Relaxed structures from a DFT study of interstitial N near the interface of SiO2 on Si3N4

They can include metastable forms and reference structures, such as a clean host or a free molecule. Learned potentials proposed many of the starting structures, and made any amorphous part.

A periodic cell (H11N82O75Si97, charge +1), relaxed in r2SCAN:
265
Lattice="11.3 0 0 0 11.3 0 0.0291 0.0511 25.4063" pbc="T T T"
O 6.305 10.118 0.132
Si 6.883 8.602 0.233
N 1.798 6.423 0.32
Si 3.224 9.707 0.313
O 10.516 10.553 0.284
O 9.014 5.854 0.414
N 10.721 7.833 0.408
Si 9.646 2.226 0.667
O 4.992 5.898 0.794
N 4.192 8.334 0.804
O 11.103 2.917 0.912
N 1.683 9.236 0.866
Si 1.168 1.982 1.067
Si 6.13 4.782 1.086
N 3.783 11.124 1.092
N 8.319 3.074 1.274
Si 3.493 3.794 1.337
Si 5.517 10.89 1.279
Si 10.028 6.601 1.423
N 6.276 1.016 1.611
O 2.565 2.51 1.695
N 5.104 3.489 1.734
N 9.272 0.836 1.797
N 6.646 7.946 1.821
Si 10.627 11.092 1.853
N 11.222 5.491 2.004
Si 1.545 6.105 1.953
Si 7.789 1.569 2.057
N 0.676 0.853 2.217
N 2.733 4.94 2.334
N 7.117 5.263 2.436
Si 5.042 8.389 2.363
Si 1.312 9.171 2.565
Si 5.536 2.131 2.729
Si 8.048 3.869 2.78
N 10.985 9.742 2.833
N 5.215 10.027 2.797
Si 7.409 6.907 2.948
N 9.163 7.094 2.912
H 10.273 9.024 2.928
Si 3.768 10.996 2.89
N 1.492 7.522 3.058
N 7.1 2.521 3.401
Si 10.988 4.611 3.458
H 3.649 6.844 3.455
N 2.388 10.162 3.508
N 4.322 1.243 3.64
N 0.879 3.414 3.742
N 9.49 3.852 3.728
N 4.418 7.457 3.677
Si 0.704 1.681 3.824
Si 2.388 4.226 3.849
H 9.709 1.839 4.055
N 10.454 1.277 4.433
N 11.172 5.993 4.647
Si 9.673 6.724 4.553
N 6.838 7.347 4.586
N 2.423 5.657 4.726
Si 1.356 6.913 4.711
N 1.959 1.132 4.894
N 3.44 3.513 4.994
Si 3.527 1.849 5.104
Si 1.889 10.706 5.087
H 7.405 2.44 5.194
N 8.467 5.551 5.162
Si 5.246 7.187 5.155
Si 9.029 3.99 5.439
N 0.32 10.407 5.659
Si 10.27 0.307 5.765
Si 7.795 6.847 5.946
N 9.27 7.786 5.858
N 8.051 2.696 5.952
Si 3.308 4.979 5.96
N 4.867 5.661 6.029
N 1.856 7.704 6.194
N 3.072 10.146 6.234
H 10.898 4.933 6.319
N 8.907 10.687 6.271
H 5.55 10.663 6.431
N 5.066 8.266 6.547
N 10.205 4.253 6.615
N 4.175 1.532 6.686
Si 3.352 8.527 6.783
Si 9.294 9.096 6.901
Si 4.278 11.132 6.975
N 10.734 0.867 7.288
N 2.271 5.18 7.365
Si 5.789 5.276 7.449
N 7.003 6.559 7.416
Si 0.36 10.654 7.363
Si 7.455 2.493 7.544
N 6.056 3.55 7.65
Si 1.819 6.806 7.729
Si 7.974 10.907 7.749
N 7.694 9.169 7.755
N 6.788 0.877 7.919
Si 6.33 8.143 7.866
N 10.759 9.309 7.948
N 1.628 0.225 8.141
Si 4.666 2.557 8.085
Si 10.241 3.806 8.231
N 0.576 3.175 8.267
N 3.161 7.702 8.316
Si 0.52 1.507 8.393
N 8.915 2.733 8.493
Si 1.951 4.08 8.627
N 4.209 10.855 8.704
N 3.258 3.104 8.874
N 4.894 5.556 8.863
N 0.578 6.976 8.933
Si 5.654 0.387 9.242
N 8.875 11.188 9.187
Si 0.237 8.631 9.298
Si 4.287 7.034 9.447
Si 2.589 10.991 9.437
N 5.606 8.165 9.471
Si 9.388 1.493 9.586
N 10.201 4.886 9.557
H 5.261 4.998 9.626
N 5.09 1.878 9.712
N 1.691 9.57 9.872
N 11.073 1.302 9.954
H 9.337 4.889 10.081
N 1.686 4.846 10.157
Si 0.226 5.763 10.186
N 6.461 10.666 10.301
Si 3.562 2.324 10.417
N 2.4 1.027 10.667
Si 8.045 11.204 10.676
N 10.885 8.725 10.882
Si 5.849 9.163 10.85
N 8.413 1.612 10.973
N 3.838 6.528 11.04
H 8.768 7.093 11.003
Si 2.902 5.054 11.345
Si 0.631 0.912 11.361
Si 1.149 9.257 11.469
N 3.668 3.519 11.703
Si 9.942 7.577 11.742
N 11.131 6.282 11.813
O 7.022 8.776 11.941
N 4.447 9.209 11.921
N 8.69 10.798 12.239
Si 3.735 7.675 12.325
N 0.915 10.733 12.267
N 2.005 8.05 12.4
Si 9.053 1.219 12.49
N 10.758 1.66 12.577
O 2.191 5.449 12.763
O 5.627 4.79 12.932
Si 1.111 6.647 12.91
Si 7.411 9.99 12.999
N 6.058 11.114 13.038
Si 4.528 3.605 13.241
N 9.592 8.195 13.299
Si 4.587 10.285 13.323
H 10.149 9.026 13.48
O 3.241 11.175 13.529
O 5.367 2.298 13.642
O 8.008 1.686 13.672
N 4.615 7.086 13.776
Si 1.67 10.832 13.786
Si 5.983 6.006 13.94
O 7.432 6.792 13.928
Si 6.476 1.193 13.972
Si 0.089 1.995 14.105
O 1.146 3.212 14.154
O 0.789 6.913 14.493
Si 8.399 7.993 14.506
O 0.916 0.684 14.608
O 3.577 3.91 14.567
O 1.444 9.492 14.628
N 7.556 9.489 14.64
N 4.829 9.585 14.913
O 10.213 2.291 15.157
Si 4.47 7.96 15.265
Si 2.222 3.461 15.353
O 6.144 5.207 15.36
Si 1.469 8.084 15.396
O 6.374 0.566 15.486
Si 6.283 10.222 15.63
O 2.976 7.712 15.834
O 9.124 7.846 15.941
O 2.487 2.052 16.148
O 5.546 7.424 16.386
O 1.478 4.451 16.458
Si 6.307 6.017 16.748
Si 10.187 2.138 16.756
O 0.703 8.38 16.795
O 10.562 5.95 16.876
Si 1.713 1.123 17.24
O 0.117 1.237 17.247
O 8.777 1.506 17.159
Si 9.295 6.883 17.218
O 6.22 9.949 17.239
O 1.867 10.789 17.168
O 7.826 6.178 17.309
Si 0.179 4.749 17.43
O 10.413 3.541 17.491
Si 0.981 9.605 17.803
O 5.529 5.169 17.853
O 4.748 2.778 18.37
Si 7.998 1.755 18.544
O 7.349 3.238 18.518
O 10.885 9.944 18.548
O 4.375 0.122 18.642
O 2.319 1.63 18.648
O 9.658 7.618 18.628
Si 5.849 10.753 18.602
O 6.828 0.702 18.733
Si 5.88 3.875 18.742
O 0.607 5.052 18.96
Si 3.877 1.607 19.073
N 1.958 9.088 19.229
O 2.155 7.819 19.27
Si 9.937 8.969 19.473
O 9.041 1.465 19.736
O 8.511 9.618 19.799
O 5.992 9.841 19.945
O 5.87 4.434 20.254
O 3.943 6.301 20.42
Si 0.762 4.803 20.55
O 3.964 1.955 20.648
O 1.917 3.686 20.722
Si 2.639 7.135 20.804
O 10.705 8.829 20.906
Si 7.319 9.824 20.888
Si 4.994 5.347 21.239
O 1.365 6.22 21.15
Si 8.942 0.953 21.271
O 10.669 4.398 21.303
Si 3.178 3.055 21.527
O 10.244 0.059 21.621
O 7.642 11.289 21.552
O 2.935 8.352 21.794
O 7.226 8.635 21.987
O 8.921 2.356 22.083
O 4.108 4.276 22.072
O 5.92 6.314 22.099
Si 10.882 9.957 22.097
O 1.166 10.238 22.339
Si 10.034 3.461 22.508
O 2.623 2.268 22.792
Si 6.864 7.337 22.916
O 11.268 2.58 23.044
Si 2.208 9.189 22.985
O 8.19 6.505 23.344
O 10.168 9.397 23.436
Si 1.415 2.824 23.683
O 9.349 4.287 23.724
O 1.492 4.509 23.721
O 1.284 8.126 23.786
O 3.683 6.48 23.985
O 3.243 9.815 24.064
N 6.116 7.749 24.395
Si 8.363 5.335 24.471
Si 2.547 5.431 24.572
H 9.538 1.784 24.709
O 1.535 1.794 24.927
O 6.929 4.758 25.02
Si 9.974 9.233 25.039
Si 4.702 7.13 25.124
O 3.374 4.182 25.19
O 8.447 8.867 25.294
Si 1.082 7.953 25.378

A periodic cell (H11N82O75Si97, net moment 1 μB), relaxed in r2SCAN:
265
Lattice="11.3 0 0 0 11.3 0 0.0291 0.0511 25.4063" pbc="T T T"
O 6.308 10.119 0.133
Si 6.882 8.6 0.229
N 1.794 6.423 0.324
Si 3.225 9.704 0.307
O 10.513 10.558 0.308
O 9.009 5.863 0.402
N 10.722 7.838 0.421
Si 9.645 2.225 0.68
O 4.996 5.903 0.796
N 4.195 8.335 0.803
O 11.105 2.912 0.918
N 1.684 9.237 0.87
Si 1.169 1.976 1.073
Si 6.128 4.784 1.092
N 3.784 11.122 1.088
N 8.321 3.077 1.288
Si 3.491 3.796 1.339
Si 5.519 10.891 1.279
Si 10.022 6.601 1.42
N 6.277 1.018 1.617
O 2.565 2.51 1.698
N 5.101 3.492 1.74
N 9.27 0.839 1.816
N 6.644 7.945 1.818
Si 10.625 11.096 1.875
N 11.216 5.489 2.005
Si 1.539 6.105 1.955
Si 7.788 1.574 2.071
N 0.678 0.852 2.23
N 2.728 4.941 2.335
N 7.116 5.266 2.438
Si 5.042 8.39 2.361
Si 1.314 9.171 2.568
Si 5.534 2.133 2.732
Si 8.048 3.876 2.794
N 10.987 9.742 2.847
N 5.216 10.029 2.796
N 9.161 7.102 2.904
H 10.278 9.02 2.931
Si 3.768 10.996 2.887
Si 7.406 6.912 2.953
N 1.489 7.522 3.06
N 7.094 2.526 3.409
Si 10.986 4.61 3.461
H 3.64 6.854 3.458
N 2.39 10.163 3.51
N 4.32 1.243 3.641
N 0.88 3.415 3.746
N 9.494 3.845 3.736
N 4.412 7.465 3.677
Si 0.706 1.684 3.833
Si 2.388 4.229 3.852
H 9.723 1.876 4.087
N 10.456 1.28 4.438
Si 9.666 6.721 4.544
N 11.168 5.995 4.644
N 6.832 7.38 4.579
N 2.422 5.659 4.727
Si 1.352 6.913 4.714
N 1.963 1.134 4.899
N 3.442 3.516 4.994
Si 3.529 1.853 5.105
N 8.445 5.557 5.122
Si 1.893 10.708 5.09
H 7.413 2.454 5.196
Si 5.247 7.205 5.153
Si 9.028 4.017 5.45
N 0.323 10.411 5.661
Si 10.273 0.31 5.77
Si 7.79 6.849 5.926
N 9.271 7.784 5.853
N 8.059 2.709 5.954
Si 3.314 4.985 5.959
N 4.872 5.666 6.021
N 1.858 7.705 6.196
N 3.075 10.147 6.236
H 10.874 4.975 6.342
N 8.911 10.687 6.269
H 5.554 10.675 6.421
N 5.068 8.277 6.548
N 10.19 4.284 6.631
N 4.178 1.536 6.686
Si 3.358 8.527 6.787
Si 9.294 9.092 6.895
Si 4.283 11.134 6.971
N 10.735 0.866 7.295
N 2.279 5.182 7.366
Si 5.793 5.28 7.439
N 7.007 6.561 7.404
Si 0.361 10.655 7.366
Si 7.464 2.497 7.543
N 6.062 3.554 7.647
Si 1.824 6.807 7.731
Si 7.978 10.906 7.748
N 7.697 9.169 7.751
N 6.794 0.88 7.916
Si 6.33 8.145 7.855
N 10.761 9.306 7.945
N 1.633 0.228 8.136
Si 4.674 2.562 8.083
Si 10.253 3.804 8.229
N 0.588 3.172 8.263
N 3.162 7.703 8.319
Si 0.527 1.51 8.394
N 8.924 2.731 8.493
Si 1.955 4.079 8.624
N 4.215 10.858 8.7
N 3.268 3.11 8.874
N 4.902 5.559 8.855
N 0.578 6.975 8.932
Si 5.661 0.39 9.237
N 8.878 11.185 9.186
Si 0.241 8.631 9.296
Si 4.293 7.035 9.442
Si 2.593 10.994 9.432
N 5.612 8.167 9.465
Si 9.396 1.489 9.581
N 10.213 4.874 9.567
H 5.271 5.002 9.618
N 5.098 1.88 9.71
N 1.692 9.575 9.866
N 11.078 1.297 9.955
H 9.35 4.873 10.092
N 1.696 4.85 10.154
Si 0.232 5.761 10.186
N 6.466 10.669 10.297
Si 3.569 2.327 10.414
N 2.407 1.031 10.661
Si 8.05 11.207 10.674
Si 5.856 9.165 10.843
N 10.89 8.728 10.88
N 8.421 1.613 10.969
N 3.853 6.526 11.036
H 8.775 7.094 11.003
Si 2.911 5.056 11.341
Si 0.637 0.914 11.36
Si 1.156 9.261 11.463
N 3.674 3.52 11.701
Si 9.95 7.579 11.741
N 11.137 6.283 11.812
O 7.032 8.78 11.933
N 4.455 9.211 11.914
N 8.697 10.801 12.236
Si 3.745 7.675 12.319
N 0.927 10.737 12.262
N 2.015 8.046 12.379
Si 9.06 1.223 12.487
N 10.765 1.664 12.577
O 2.199 5.452 12.759
O 5.632 4.791 12.931
Si 1.12 6.651 12.904
Si 7.419 9.991 12.995
N 6.067 11.117 13.03
Si 4.53 3.609 13.243
N 9.598 8.2 13.295
Si 4.595 10.288 13.316
H 10.166 9.021 13.486
O 3.26 11.194 13.51
O 5.37 2.3 13.64
O 8.01 1.693 13.664
N 4.626 7.089 13.769
Si 1.691 10.842 13.778
Si 5.993 6.01 13.935
O 7.441 6.797 13.914
Si 6.481 1.196 13.966
Si 0.094 1.997 14.107
O 1.135 3.229 14.169
O 0.793 6.926 14.48
Si 8.407 7.996 14.504
O 0.936 0.693 14.597
O 3.576 3.916 14.564
O 1.49 9.488 14.593
N 7.559 9.491 14.635
N 4.834 9.587 14.903
O 10.21 2.268 15.155
Si 4.474 7.962 15.262
Si 2.221 3.475 15.363
O 6.168 5.211 15.352
Si 1.474 8.095 15.393
O 6.38 0.568 15.477
Si 6.285 10.223 15.625
O 2.982 7.7 15.818
O 9.131 7.849 15.935
O 2.488 2.069 16.15
O 5.564 7.425 16.369
O 1.49 4.469 16.469
Si 6.328 6.022 16.743
Si 10.193 2.146 16.76
O 0.696 8.419 16.763
O 10.585 5.971 16.882
O 1.889 10.811 17.117
Si 1.721 1.122 17.239
O 8.78 1.528 17.171
Si 9.317 6.902 17.224
O 6.225 9.952 17.23
O 0.125 1.261 17.261
O 7.845 6.189 17.308
Si 0.188 4.763 17.443
O 10.407 3.566 17.461
O 5.546 5.165 17.834
Si 1.133 9.567 17.834
O 4.752 2.784 18.379
O 2.334 1.626 18.647
Si 8.005 1.76 18.562
O 7.347 3.241 18.561
O 9.674 7.632 18.631
O 11.052 9.896 18.635
Si 5.862 10.742 18.604
O 4.402 0.13 18.661
O 6.851 0.689 18.731
Si 5.876 3.887 18.754
N 2.376 8.962 18.927
O 0.595 5.026 18.983
Si 3.887 1.608 19.082
O 1.828 7.779 19.388
Si 10.025 8.96 19.493
O 9.053 1.475 19.752
O 8.592 9.637 19.795
O 6.048 9.813 19.926
O 5.835 4.475 20.251
O 3.883 6.332 20.377
Si 0.747 4.77 20.576
O 3.968 1.96 20.657
O 1.867 3.612 20.727
Si 2.535 7.141 20.746
Si 7.375 9.803 20.863
O 10.699 8.793 20.971
Si 4.927 5.398 21.206
O 1.366 6.13 21.239
Si 8.955 0.937 21.278
O 10.639 4.361 21.308
Si 3.162 3.054 21.526
O 10.264 0.055 21.626
O 7.661 11.267 21.55
O 2.906 8.316 21.791
O 4.06 4.31 22.045
O 7.266 8.616 21.97
O 8.914 2.325 22.115
O 5.866 6.35 22.081
Si 10.891 9.952 22.116
O 1.176 10.238 22.351
Si 10.026 3.436 22.524
O 2.642 2.275 22.816
Si 6.851 7.332 22.895
Si 2.211 9.164 22.974
O 11.269 2.564 23.06
O 8.16 6.468 23.324
O 10.17 9.421 23.464
Si 1.416 2.812 23.694
O 9.345 4.266 23.742
O 1.477 4.495 23.753
O 1.27 8.126 23.794
O 3.679 6.48 23.993
O 3.245 9.793 24.061
N 6.118 7.751 24.387
Si 8.354 5.322 24.468
Si 2.543 5.43 24.573
H 9.532 1.776 24.725
O 1.535 1.777 24.936
O 6.923 4.745 25.028
Si 4.703 7.131 25.121
Si 9.975 9.239 25.058
O 3.381 4.187 25.194
O 8.449 8.865 25.305
Si 1.08 7.954 25.381

A periodic cell (H11N82O75Si97, charge -1), relaxed in r2SCAN:
265
Lattice="11.3 0 0 0 11.3 0 0.0291 0.0511 25.4063" pbc="T T T"
O 6.295 10.156 0.143
Si 6.866 8.635 0.243
N 1.787 6.475 0.339
Si 3.199 9.748 0.302
O 10.499 10.593 0.312
O 8.938 5.941 0.407
N 10.712 7.867 0.418
Si 9.612 2.251 0.671
O 4.96 5.961 0.836
N 4.178 8.389 0.812
O 11.077 2.926 0.901
N 1.662 9.274 0.873
Si 1.15 2.003 1.049
Si 6.081 4.829 1.122
N 3.763 11.161 1.092
N 8.299 3.106 1.297
Si 3.457 3.832 1.333
Si 5.497 10.926 1.283
Si 9.994 6.635 1.413
N 6.251 1.057 1.618
O 2.539 2.542 1.689
N 9.244 0.866 1.826
N 5.063 3.531 1.758
N 6.623 7.98 1.834
Si 10.604 11.127 1.875
N 11.184 5.511 1.994
Si 1.508 6.137 1.956
Si 7.764 1.605 2.078
N 0.661 0.881 2.217
N 2.691 4.967 2.338
Si 5.021 8.428 2.37
N 7.089 5.295 2.458
Si 1.29 9.195 2.567
Si 5.505 2.167 2.735
Si 8.024 3.903 2.804
N 10.966 9.772 2.848
N 5.197 10.066 2.803
N 9.144 7.125 2.911
H 10.255 9.054 2.946
Si 3.745 11.025 2.884
Si 7.388 6.942 2.96
N 1.46 7.546 3.071
N 7.065 2.555 3.418
Si 10.966 4.62 3.45
H 3.621 6.887 3.463
N 2.371 10.184 3.506
N 4.294 1.269 3.637
N 0.861 3.429 3.744
N 9.479 3.852 3.738
N 4.396 7.493 3.686
Si 0.692 1.696 3.826
Si 2.366 4.246 3.852
H 9.705 1.858 4.087
N 10.449 1.281 4.446
Si 9.651 6.723 4.543
N 11.153 5.996 4.641
N 6.819 7.391 4.59
N 2.409 5.674 4.733
Si 1.333 6.923 4.721
N 1.942 1.141 4.902
N 3.419 3.525 4.993
Si 3.508 1.862 5.106
N 8.431 5.556 5.124
Si 1.88 10.713 5.091
H 7.411 2.457 5.207
Si 5.233 7.212 5.159
Si 9.024 4.019 5.459
N 0.315 10.401 5.664
Si 10.27 0.304 5.776
Si 7.779 6.847 5.931
N 9.263 7.776 5.858
N 8.064 2.704 5.962
Si 3.3 4.988 5.962
N 4.862 5.664 6.018
N 1.837 7.702 6.211
N 3.065 10.138 6.226
N 8.908 10.677 6.269
H 10.852 4.99 6.374
H 5.547 10.674 6.391
N 5.053 8.275 6.556
N 4.17 1.528 6.675
N 10.171 4.294 6.656
Si 3.341 8.52 6.797
Si 9.286 9.082 6.9
Si 4.279 11.124 6.954
N 10.731 0.85 7.305
N 2.266 5.166 7.369
Si 5.786 5.267 7.433
N 6.995 6.552 7.405
Si 0.352 10.636 7.371
Si 7.465 2.482 7.552
N 6.059 3.539 7.642
Si 1.812 6.789 7.741
N 7.686 9.158 7.747
Si 7.974 10.894 7.748
N 6.79 0.865 7.907
Si 6.317 8.134 7.859
N 10.752 9.286 7.949
N 1.629 0.203 8.136
Si 4.668 2.544 8.078
Si 10.247 3.788 8.25
N 0.58 3.151 8.272
N 3.155 7.681 8.321
Si 0.526 1.487 8.409
N 8.921 2.707 8.511
Si 1.95 4.059 8.631
N 4.214 10.833 8.68
N 4.892 5.536 8.847
N 3.259 3.082 8.867
N 0.567 6.946 8.939
Si 5.657 0.364 9.228
N 8.871 11.165 9.186
Si 0.231 8.604 9.301
Si 4.286 7.009 9.444
Si 2.592 10.961 9.428
N 5.602 8.144 9.463
Si 9.4 1.46 9.602
N 10.213 4.85 9.594
H 5.252 4.971 9.609
N 5.094 1.854 9.695
N 1.69 9.541 9.857
N 11.086 1.258 9.97
H 9.367 4.821 10.143
N 1.702 4.827 10.163
Si 0.238 5.735 10.212
N 6.46 10.641 10.286
Si 3.566 2.295 10.409
N 2.415 0.989 10.656
Si 8.043 11.17 10.677
Si 5.847 9.139 10.846
N 10.898 8.687 10.888
N 8.43 1.57 10.994
N 3.857 6.492 11.033
H 8.793 7.051 11.03
Si 0.648 0.851 11.38
Si 2.922 5.018 11.354
Si 1.176 9.205 11.463
N 3.692 3.484 11.681
N 11.156 6.25 11.842
Si 9.965 7.543 11.768
O 7.024 8.731 11.92
N 4.446 9.188 11.906
N 8.697 10.732 12.22
Si 3.756 7.642 12.318
N 0.97 10.668 12.274
N 2.027 7.995 12.376
Si 9.088 1.141 12.5
N 10.777 1.565 12.591
O 2.219 5.403 12.778
O 5.635 4.76 12.889
Si 1.145 6.608 12.945
Si 7.424 9.926 12.999
N 6.084 11.062 13.021
Si 4.573 3.541 13.217
N 9.602 8.172 13.312
Si 4.597 10.262 13.317
O 5.477 2.255 13.523
H 10.187 8.974 13.526
O 3.263 11.171 13.521
O 8.075 1.594 13.705
N 4.65 7.058 13.743
Si 1.709 10.742 13.813
Si 6.01 5.968 13.902
O 7.457 6.758 13.882
Si 6.524 1.135 13.954
O 1.341 2.928 14.011
Si 0.143 1.865 14.12
O 0.841 6.9 14.514
Si 8.41 7.948 14.523
O 0.837 0.488 14.644
O 3.663 3.728 14.565
N 7.553 9.445 14.644
O 1.618 9.395 14.658
N 4.831 9.55 14.892
O 10.347 2.303 15.195
Si 4.52 7.915 15.247
Si 2.276 3.265 15.325
O 6.179 5.157 15.306
O 6.374 0.532 15.466
Si 1.553 8.01 15.484
Si 6.269 10.188 15.636
O 3.068 7.595 15.861
O 9.119 7.799 15.949
O 2.455 1.838 16.167
O 1.508 4.345 16.226
O 5.679 7.414 16.294
O 10.54 5.807 16.69
Si 6.372 5.976 16.691
Si 10.355 2.123 16.809
O 0.815 8.297 16.874
O 0.1 0.96 17.223
O 8.838 1.732 17.166
Si 9.363 6.773 17.186
O 6.134 9.965 17.244
Si 1.707 0.911 17.324
O 7.877 6.071 17.265
Si 0.367 4.836 17.439
O 1.997 10.591 17.487
O 10.836 3.417 17.568
O 5.516 5.184 17.767
Si 1.222 9.283 18.111
O 4.713 2.832 18.336
O 1.473 5.7 18.347
Si 8.025 1.846 18.542
O 6.919 0.708 18.618
O 7.29 3.286 18.646
O 9.617 7.581 18.583
Si 5.865 10.816 18.609
O 2.276 1.618 18.673
Si 5.814 3.949 18.747
O 11.093 9.746 18.734
O 4.423 0.229 18.768
Si 3.829 1.706 19.092
N 0.105 5.377 19.099
O 2.072 8.457 19.241
Si 9.979 8.858 19.51
O 9.06 1.524 19.736
O 8.571 9.605 19.79
O 6.046 9.886 19.934
O 5.708 4.626 20.203
O 3.864 6.622 20.2
Si 2.504 7.483 20.489
O 3.875 2.201 20.628
Si 0.625 5.073 20.645
O 1.717 3.853 20.762
Si 7.377 9.854 20.862
O 10.605 8.743 21.029
Si 4.804 5.634 21.083
O 1.393 6.464 21.114
Si 8.964 1.002 21.261
Si 3.048 3.298 21.476
O 10.599 4.637 21.546
O 7.661 11.334 21.517
O 10.234 0.069 21.622
O 2.927 8.498 21.72
O 3.914 4.59 21.959
O 5.778 6.519 22.009
O 7.264 8.704 22.012
O 8.934 2.402 22.087
Si 10.835 9.951 22.111
O 1.109 10.267 22.363
Si 9.997 3.537 22.578
O 2.627 2.463 22.781
Si 6.804 7.394 22.878
Si 2.196 9.22 22.945
O 11.233 2.637 23.094
O 8.075 6.459 23.3
O 10.125 9.448 23.48
Si 1.392 2.909 23.685
O 9.262 4.253 23.845
O 1.429 4.59 23.785
O 1.285 8.156 23.784
O 3.671 6.546 24.012
O 3.21 9.854 24.063
N 6.107 7.787 24.403
Si 8.281 5.359 24.486
Si 2.532 5.497 24.573
H 9.485 1.776 24.728
O 1.545 1.847 24.911
O 6.859 4.782 25.061
Si 4.689 7.18 25.138
Si 9.957 9.272 25.068
O 3.367 4.244 25.191
Si 1.07 7.994 25.368
O 8.437 8.904 25.356
